In5As3S3 [Pmm2] by r²SCAN => volume 28.6 Å³ per atom